Computed values

Compound; Symmetry; Theory; Result
tetragonal Ba3IrO6; P4/mnc, #128; r2SCAN shifted to the HSE06 gap; "refractive index at 589 nm (across c) 2.61; refractive index at 589 nm (along c) 2.50"
cubic ZrRhIrZn; F-43m, #216; r²SCAN; volume 15.5 Å³/atom
monoclinic Li2PuSe3; C2/m, #12; r²SCAN; "electrons per atom (filled shells, Pu 6d) 2.4; electrons per atom (filled shells, Pu 5f) 5.1; band centre from the valence band top (filled shells, Pu 5f) -1.31 eV; electrons per atom (filled shells, Se 4p) 4.7; band centre from the valence band top (filled shells, Se 4p) -1.77 eV"
hexagonal HfPt2Zn3; P6/mmm, #191; r²SCAN; states at the Fermi level 0.56 per eV per atom
Zr2Rh3Ir3; Pmmm; r²SCAN; "plasma frequency 5.79 eV; rms Fermi velocity 5.40 ×10⁵ m/s; resistivity times mean free path 8.61 ×10⁻¹⁶ Ω m²; lowest plasma frequency 5.68 eV; highest plasma frequency 5.91 eV; resistivity times mean free path along best axis 8.36 ×10⁻¹⁶ Ω m²"
rhombohedral YFeNi2; R-3m, #166; r²SCAN; net moment 0.82 μB/atom
monoclinic Tl2PaBr6; P2_1/c, #14; HSE06; computed least direct gap 3.25 eV
tetragonal Cs2MoBr2F4; I4/mmm, #139; r2SCAN+U+rVV10 shifted to the HSE06 gap; "refractive index at long wavelengths 1.74; electronic permittivity 3.04; refractive index at 589 nm 1.78; birefringence at long wavelengths 0.164; birefringence at 589 nm 0.200; onset of direct absorption at 1 per μm 4.20 eV"
rhombohedral MgVO2; R-3m, #166; HSE06; computed least direct gap 3.38 eV
orthorhombic CaLaNiZn; Amm2, #38; r²SCAN; "quadrupole coupling size (La) 20.0 MHz; highest NQR line (La) 4.18 MHz; field gradient Vzz (Ni) -5.83 ×10²¹ V/m²; field gradient's asymmetry (Ni) 0.62; quadrupole coupling size (Ni) 22.8 MHz; highest NQR line (Ni) 12.1 MHz"
La4Y3ScSe8; R-3m; r2SCAN+rVV10; "colour CIELAB (L*) 66; colour CIELAB (a*) 5; colour CIELAB (b*) 33; colour CIELAB (C*) 33"
rhombohedral Na3PSe3S; R3c, #161; r2SCAN shifted to the HSE06 gap; "refractive index at 589 nm (across c) 2.30; refractive index at 589 nm (along c) 2.23"